CsKBeH4 (Cmcm); DFT (r2SCAN); electron mass (along c) 0.55 m_e; electron mass (along a) 0.67 m_e; electron mass (along b) 1.9 m_e
Cs2FeCuH6 (P-3m1); DFT (r2SCAN); electron mass (in the ab plane) 4.2 m_e; electron mass (along c) 1.5 m_e
Li4Pu3AsS8 (R-3m); DFT (r2SCAN); electron mass (in the ab plane) 6.0 m_e; electron mass (along c) 29 m_e
AmSb3O9 (Cmcm); DFT (r2SCAN); electron mass (along c) 2.2 m_e; electron mass (along a) 7.2 m_e; electron mass (along b) 7.5 m_e
NbVO4 (C2221); r2SCAN+U; electron mass (along b) 0.53 m_e; electron mass (along a) 0.56 m_e; electron mass (along c) 34 m_e
LiAgSO4 (I-4); DFT (r2SCAN); electron mass (in the ab plane) 0.64 m_e; electron mass (along c) 0.62 m_e
C30H16N4 (P-1); r2SCAN+rVV10; electron mass (at 4° from the normal to the bc plane) 1.1 m_e; electron mass (at 5° from [01−1]) 2.6 m_e
VOF (P2/m); r2SCAN+U; electron mass (at 15° from the normal to the ab plane) 1.6 m_e; electron mass (along b) 2.2 m_e; electron mass (at 15° from a) 9.9 m_e
Cs4Re6S13 (C2/c); r2SCAN+rVV10; electron mass (along b) 2.1 m_e; electron mass (at 3° from a) 3.5 m_e; electron mass (at 3° from the normal to the ab plane) 7.4 m_e
Cs2NpI5Br (I4mm); r2SCAN+rVV10; electron mass (in the ab plane) 10 m_e; electron mass (along c) 5.5 m_e
Sr2As6O11 (P1); DFT (r2SCAN); electron mass (at 19° from b) 1.3 m_e; electron mass (at 15° from a) 3.8 m_e; electron mass (at 10° from the normal to the ab plane) 17 m_e
Rb2MgBr3Cl (Immm); r2SCAN+rVV10; electron mass (along b) 0.34 m_e; electron mass (along a) 0.38 m_e; electron mass (along c) 0.40 m_e
C2H6N10 (P-1); r2SCAN+rVV10; electron mass (at 6° from c) 5.2 m_e; electron mass (at 25° from [110]) 9.5 m_e; electron mass (at 16° from [1−10]) 19 m_e
BaPdHfSe3 (Cmcm); DFT (r2SCAN); electron mass (along a) 0.23 m_e; electron mass (along c) 1.1 m_e; electron mass (along b) 6.6 m_e
Tl2HgSnSe4 (I-42m); r2SCAN+rVV10; electron mass (in the ab plane) 0.30 m_e; electron mass (along c) 0.21 m_e
RhSeBr (C2/m); r2SCAN+rVV10; electron mass (at 5° from c) 0.27 m_e; electron mass (along b) 0.68 m_e; electron mass (at 5° from the normal to the bc plane) 1.2 m_e